Computed values

Within r²SCAN, Ca3ZrRh4 in P4/mmm is found to have a field gradient Vzz (Zr) of 2.85 ×10²¹ V/m², a field gradient's asymmetry (Zr) of 0.00, a quadrupole coupling size (Zr) of 12.1 MHz and a highest NQR line (Zr) of 3.63 MHz.

Sr2Cu6GaAl in R-3m was studied in r²SCAN, where its field gradient Vzz (Sr) equals -3.85 ×10²¹ V/m², its field gradient's asymmetry (Sr) equals 0.01, its quadrupole coupling size (Sr) equals 28.4 MHz, its highest NQR line (Sr) equals 4.73 MHz, its field gradient Vzz (Cu) equals -3.79 ×10²¹ V/m² and its field gradient's asymmetry (Cu) equals 0.67.

Within r²SCAN+rVV10, potassium hexabromoselenate in P4/mnc is found to have a field gradient Vzz (K) of 1.03 ×10²¹ V/m², a field gradient's asymmetry (K) of 0.27, a quadrupole coupling size (K) of 1.51 MHz, a highest NQR line (K) of 0.762 MHz, a field gradient Vzz (Se) of 1.50 ×10²¹ V/m² and a field gradient's asymmetry (Se) of 0.00.

Within r²SCAN, Pb3Zn3PoO6(PO4)2 in P321 is found to have a field gradient Vzz (Pb) of -28.6 ×10²¹ V/m², a field gradient's asymmetry (Pb) of 0.61, a field gradient Vzz (Zn) of -5.17 ×10²¹ V/m², a field gradient's asymmetry (Zn) of 0.45, a quadrupole coupling size (Zn) of 15.3 MHz and a highest NQR line (Zn) of 4.42 MHz.

Within r²SCAN+rVV10, CsRbWS4 in P21/m is found to have a field gradient Vzz (Cs) of 2.36 ×10²¹ V/m², a field gradient's asymmetry (Cs) of 0.80, a quadrupole coupling size (Cs) of 0.195 MHz, a highest NQR line (Cs) of 0.039 MHz, a field gradient Vzz (Rb) of -2.82 ×10²¹ V/m² and a field gradient's asymmetry (Rb) of 0.96.

CsFeBP3O11 in Pnma was studied in r²SCAN+U, where its field gradient Vzz (B) equals -0.22 ×10²¹ V/m², its field gradient's asymmetry (B) equals 0.76, its quadrupole coupling size (B) equals 0.215 MHz and its highest NQR line (B) equals 0.118 MHz.

Within r²SCAN, ZrBeHg in Cmcm is found to have a field gradient Vzz (Zr) of 2.54 ×10²¹ V/m², a field gradient's asymmetry (Zr) of 0.13, a quadrupole coupling size (Zr) of 10.8 MHz, a highest NQR line (Zr) of 3.23 MHz, a field gradient Vzz (Be) of 0.27 ×10²¹ V/m² and a field gradient's asymmetry (Be) of 0.20.

Sr2CaTaO6 in C2/m was studied in r²SCAN, where its field gradient Vzz (Sr) equals -4.59 ×10²¹ V/m², its field gradient's asymmetry (Sr) equals 0.46, its quadrupole coupling size (Sr) equals 33.8 MHz, its highest NQR line (Sr) equals 5.54 MHz, its field gradient Vzz (Ca) equals -1.37 ×10²¹ V/m² and its field gradient's asymmetry (Ca) equals 0.46.

Mo2Sb2O11 in R-3m was studied in r²SCAN+rVV10, where its field gradient Vzz (Mo) equals -1.28 ×10²¹ V/m², its field gradient's asymmetry (Mo) equals 0.00, its quadrupole coupling size (Mo) equals 0.681 MHz, its highest NQR line (Mo) equals 0.204 MHz, its field gradient Vzz (Sb) equals 3.99 ×10²¹ V/m² and its field gradient's asymmetry (Sb) equals 0.00.

CrRh4Pt in Pmmm was studied in r²SCAN, where its field gradient Vzz (Cr) equals 0.91 ×10²¹ V/m², its field gradient's asymmetry (Cr) equals 0.80, its quadrupole coupling size (Cr) equals 3.29 MHz and its highest NQR line (Cr) equals 1.81 MHz.

Y2Pd3AuSn4 in P-4m2 was studied in r²SCAN, where its field gradient Vzz (Y) equals 2.90 ×10²¹ V/m² and its field gradient's asymmetry (Y) equals 0.26.

Within r²SCAN, indium oxyfluoride in Pbcm is found to have a field gradient Vzz (In) of 8.70 ×10²¹ V/m², a field gradient's asymmetry (In) of 0.81, a quadrupole coupling size (In) of 162 MHz, a highest NQR line (In) of 25.6 MHz, a field gradient Vzz (O) of -1.54 ×10²¹ V/m² and a field gradient's asymmetry (O) of 0.91.

Within r²SCAN, TlNiUS3 in Cmcm is found to have a field gradient Vzz (Tl) of 2.54 ×10²¹ V/m², a field gradient's asymmetry (Tl) of 0.88, a field gradient Vzz (Ni) of -4.63 ×10²¹ V/m², a field gradient's asymmetry (Ni) of 0.65, a quadrupole coupling size (Ni) of 18.1 MHz and a highest NQR line (Ni) of 9.68 MHz.

Within r²SCAN+U+rVV10, TlSrFe2Cl8 in C2/m is found to have a field gradient Vzz (Tl) of -9.90 ×10²¹ V/m², a field gradient's asymmetry (Tl) of 0.34, a field gradient Vzz (Sr) of -4.52 ×10²¹ V/m², a field gradient's asymmetry (Sr) of 0.29, a quadrupole coupling size (Sr) of 33.3 MHz and a highest NQR line (Sr) of 5.52 MHz.

Within r²SCAN+rVV10, Cs5AtCl4 in I4/m is found to have a field gradient Vzz (At) of -7.50 ×10²¹ V/m², a field gradient's asymmetry (At) of 0.00, a field gradient Vzz (Cl) of -0.74 ×10²¹ V/m², a field gradient's asymmetry (Cl) of 0.25, a quadrupole coupling size (Cl) of 1.45 MHz and a highest NQR line (Cl) of 0.735 MHz.

Tl3La2ScS6 in C2/m was studied in r²SCAN+rVV10, where its field gradient Vzz (La) equals 6.69 ×10²¹ V/m², its field gradient's asymmetry (La) equals 0.27, its quadrupole coupling size (La) equals 33.3 MHz, its highest NQR line (La) equals 7.09 MHz, its field gradient Vzz (Sc) equals 0.88 ×10²¹ V/m² and its field gradient's asymmetry (Sc) equals 0.09.

Within r²SCAN, Ti3FeC in Cmcm is found to have a field gradient Vzz (Fe) of -3.66 ×10²¹ V/m², a field gradient's asymmetry (Fe) of 0.38, a field gradient Vzz (C) of -0.15 ×10²¹ V/m² and a field gradient's asymmetry (C) of 0.78.

HgBe2Br6 in C2/c was studied in r²SCAN+rVV10, where its field gradient Vzz (Be) equals -0.125 ×10²¹ V/m², its field gradient's asymmetry (Be) equals 0.93, its quadrupole coupling size (Be) equals 0.159 MHz and its highest NQR line (Be) equals 0.090 MHz.

YPtAl6 in P4/mmm was studied in r²SCAN, where its field gradient Vzz (Y) equals 5.04 ×10²¹ V/m² and its field gradient's asymmetry (Y) equals 0.00.

Within r²SCAN, BiTa7O19 in P-6c2 is found to have a field gradient Vzz (Bi) of 7.95 ×10²¹ V/m², a field gradient's asymmetry (Bi) of 0.00, a quadrupole coupling size (Bi) of 81.2 MHz and a highest NQR line (Bi) of 13.5 MHz.

Within r²SCAN, Ba2SrMgIn2 in Pmc21 is found to have a field gradient Vzz (Sr) of 3.77 ×10²¹ V/m², a field gradient's asymmetry (Sr) of 0.16, a quadrupole coupling size (Sr) of 27.8 MHz, a highest NQR line (Sr) of 4.63 MHz, a field gradient Vzz (Mg) of -0.56 ×10²¹ V/m² and a field gradient's asymmetry (Mg) of 0.53.

Within r²SCAN+rVV10, ZrTaS4 in C2/m is found to have a field gradient Vzz (Zr) of -3.40 ×10²¹ V/m², a field gradient's asymmetry (Zr) of 0.43, a quadrupole coupling size (Zr) of 14.5 MHz, a highest NQR line (Zr) of 4.19 MHz, a field gradient Vzz (Ta) of -12.8 ×10²¹ V/m² and a field gradient's asymmetry (Ta) of 0.53.

Within r²SCAN, Y2Co3Ge in P63/mmc is found to have a field gradient Vzz (Ge) of 4.81 ×10²¹ V/m², a field gradient's asymmetry (Ge) of 0.00, a quadrupole coupling size (Ge) of 22.8 MHz and a highest NQR line (Ge) of 3.80 MHz.

cubic lead manganite was studied in r²SCAN+U, where its field gradient Vzz (Pb) equals 0.00 ×10²¹ V/m², its field gradient Vzz (Mn) equals 0.00 ×10²¹ V/m², its field gradient Vzz (O) equals 10.2 ×10²¹ V/m², its field gradient's asymmetry (O) equals 0.00, its quadrupole coupling size (O) equals 6.34 MHz and its highest NQR line (O) equals 1.90 MHz.